{"compound": "CsHgBr3 (cesium mercury bromide)", "space_group": "R-3c, #167", "method": "r2SCAN+rVV10", "net magnetic moment μ [μB/atom]": 0.00}